cubic IrPSe in P2₁3 / DFT (PBEsol) / bulk modulus: 195 GPa
monoclinic NaSbS₂ (sodium metathioantimonite) in Pm / DFT-LDA (remark: doubtful: it includes the strain energy of another functional's geometry) / formation energy: -0.75 eV/atom
orthorhombic RbO in Immm, in the CsO lattice / HSE06@PBE / calculated smallest direct gap: 3.236 eV
monoclinic In₂Ge₂ScGaTe₆ in C2 / r2SCAN+rVV10 / volume: 28.1 Å³/atom